Crystal, Case, Method, Remark, Result
H-terminated AlN(0001) apart from the reaction site, "reaction Al(CH3)3(g) + NH2* → NH(Al(CH3)2)* + CH4(g) (exchange with a surface group; the two bonds swap partners) at a surface Al atom, H coverage of 3/4 monolayer, adjacent Al-H group, surface supercell of 1.00 nm²", RPBE//r2SCAN+rVV10, not checked against measurements; the surface rearranged as it relaxed, ΔE_rxn from the separated reactants to the separated products -1.13 eV
scission of surface-bound CHCC into surface-bound CHC and a carbon adatom on the Al/Sc termination of Al3Sc(111), -, RPBE//rev-vdW-DF2, not checked against measurements; an adsorbed atom has sunk below the surface, "reaction energy E_rxn, non-interacting separate adsorbates 0.44 eV"
surface decomposition of AlCl₂I* to AlClI* + Cl* on the Al termination of Al₃Ta(110), -, RPBE//rev-vdW-DF2, this method puts whole depositions too far uphill, "reaction energy E_rxn, non-interacting separate adsorbates 0.34 eV"
SiH3Br* → SiH3* + Br* on the Si-terminated tetragonal MoSi2(112) surface, -, RPBE//rev-vdW-DF2, not checked against measurements, "reaction energy E_rxn, non-interacting separate adsorbates -1.27 eV"